Calculated properties

gas-phase dissociation tBuOH → CH3C(CH2)(CH3)OH + H, parent molecule: tert-butanol
functional: ωB97M-V//ωB97X-D3(BJ)
remark: not checked against measurements
bond dissociation energy at 0 K: 4.35 eV

unimolecular decomposition of (CF3)2CHOH(g) to (CF3)2COH(g) and H(g), parent molecule: hexafluoroisopropanol
functional: ωB97M-V//ωB97X-D3(BJ)
remark: not checked against measurements
bond dissociation energy at 0 K: 4.04 eV

gas-phase dissociation Cu(acac)(PH3) → Cu(acac) + PH3, acac: acetylacetonato
functional: PBE0-D3(BJ)//ωB97X-D3(BJ)
remark: not checked against measurements
bond dissociation energy at 0 K: 1.43 eV

the gas-phase dissociation TeH(NHMe) → TeH + NHMe
functional: B2GP-PLYP-D3(BJ)//ωB97X-D3(BJ)
remark: not checked against measurements
bond dissociation energy at 0 K: 1.86 eV

unimolecular decomposition of WFCl3(g) to WFCl2(g) and Cl(g)
functional: CCSD(T)//ωB97X-D3(BJ)
remark: not checked against measurements
bond dissociation energy at 0 K: 3.70 eV

unimolecular decomposition of CHFBrI(g) to CHFI(g) and Br(g)
functional: PBE0-D3(BJ)//ωB97X-D3(BJ)
remark: not checked against measurements
bond dissociation energy at 0 K: 2.70 eV

gas-phase dissociation LaH(vinyl)2 → LaH(vinyl) + C2H3
functional: PBE0-D3(BJ)//ωB97X-D3(BJ)
remark: not checked against measurements
bond dissociation energy at 0 K: 3.24 eV

unimolecular decomposition of InHI(g) to InI(g) and H(g)
functional: B2GP-PLYP-D3(BJ)//ωB97X-D3(BJ)
remark: not checked against measurements
bond dissociation energy at 0 K: 0.71 eV

unimolecular decomposition of TiClI(g) to TiCl(g) and I(g)
functional: ωB97M-V//ωB97X-D3(BJ)
remark: not checked against measurements
bond dissociation energy at 0 K: 3.52 eV

the gas-phase dissociation HfCpMe2 → HfCpMe + CH3
functional: PBE0-D3(BJ)//ωB97X-D3(BJ)
remark: not checked against measurements
bond dissociation energy at 0 K: 3.11 eV

gas-phase dissociation HtBu-amd → (CH3)2CNHC(CH3)NC(CH3)3 + CH3, parent molecule: N,N'-di-tert-butylacetamidine
functional: B2GP-PLYP-D3(BJ)//ωB97X-D3(BJ)
remark: not checked against measurements
bond dissociation energy at 0 K: 3.42 eV

gas-phase dissociation Ga(O)Me → GaO + CH3
functional: ωB97M-V//ωB97X-D3(BJ)
remark: not checked against measurements
bond dissociation energy at 0 K: 2.87 eV

unimolecular decomposition of TaFCl(g) to TaF(g) and Cl(g)
functional: B2GP-PLYP-D3(BJ)//ωB97X-D3(BJ)
remark: not checked against measurements; a ground state's spin is unsure; spin-contaminated
bond dissociation energy at 0 K: 5.05 eV

unimolecular decomposition of GaClI2(g) to GaClI(g) and I(g)
functional: r2SCAN-D4//ωB97X-D3(BJ)
remark: not checked against measurements
bond dissociation energy at 0 K: 2.79 eV

the gas-phase dissociation AlMe2(O2CH) → AlMe2 + O2CH
functional: ωB97M-V//ωB97X-D3(BJ)
remark: not checked against measurements
bond dissociation energy at 0 K: 6.15 eV

unimolecular decomposition of TiOF2(g) to TiF2(g) and O(g)
functional: CCSD(T)//ωB97X-D3(BJ)
remark: not checked against measurements; some of this molecule's thresholds have a large triples correction
bond dissociation energy at 0 K: 7.01 eV

cleavage of the RuH(CO)–CO bond in gas-phase RuH(CO)2
functional: r2SCAN-D4//ωB97X-D3(BJ)
remark: not checked against measurements
bond dissociation energy at 0 K: 1.89 eV

cleavage of the ZnCl–NSi2H6 bond in gas-phase ZnCl(NSi2H6)
functional: ωB97M-V//ωB97X-D3(BJ)
remark: not checked against measurements
bond dissociation energy at 0 K: 3.86 eV

cleavage of the RuBr2(CO)3–CO bond in gas-phase RuBr2(CO)4
functional: B2GP-PLYP-D3(BJ)//ωB97X-D3(BJ)
remark: not checked against measurements
bond dissociation energy at 0 K: 1.27 eV

unimolecular decomposition of GaOCl(g) to GaO(g) and Cl(g)
functional: B2GP-PLYP-D3(BJ)//ωB97X-D3(BJ)
remark: not checked against measurements
bond dissociation energy at 0 K: 3.89 eV

gas-phase dissociation FeCp(CO) → Fe(CO) + Cp
functional: B2GP-PLYP-D3(BJ)//ωB97X-D3(BJ)
remark: not checked against measurements; spin-contaminated; a ground state's spin is unsure
bond dissociation energy at 0 K: 3.63 eV

unimolecular decomposition of IrF(CO)(g) to Ir(CO)(g) and F(g)
functional: B2GP-PLYP-D3(BJ)//ωB97X-D3(BJ)
remark: not checked against measurements
bond dissociation energy at 0 K: 4.02 eV

gas-phase dissociation Zr(iPr)Cl3 → ZrCl3 + iPr
functional: B2GP-PLYP-D3(BJ)//ωB97X-D3(BJ)
remark: not checked against measurements
bond dissociation energy at 0 K: 2.75 eV

gas-phase dissociation GeMeBr → GeBr + CH3
functional: r2SCAN-D4//ωB97X-D3(BJ)
remark: not checked against measurements
bond dissociation energy at 0 K: 2.48 eV